Calculated properties

AlN (space group P63mc), recoiling Al atom, wurtzite structure, bonded to 4 N, 192-atom cell at 0 K, kicked along [-0.51 0.89 -0.38 -1], 42° from pointing at a bonded neighbour, on a line that passes 0.5 Å from the N atom 4.3 Å ahead, one trajectory after a recoil of 51.4 eV
functional: r2SCAN molecular dynamics
PKA kinetic energy at t = 3.52 fs: 46.62 eV
PKA kinetic energy at t = 4.72 fs: 43.44 eV
PKA kinetic energy at t = 7.21 fs: 37.80 eV
PKA kinetic energy at t = 10.57 fs: 30.88 eV
PKA kinetic energy at t = 15.88 fs: 23.87 eV
PKA kinetic energy at t = 23.79 fs: 12.29 eV

the gas-phase dissociation MnH(CO) → MnH + CO
functional: ωB97M-V//ωB97X-D3(BJ)
remark: not checked against measurements; a ground state's spin is unsure
bond cleavage energy at 0 K: 0.70 eV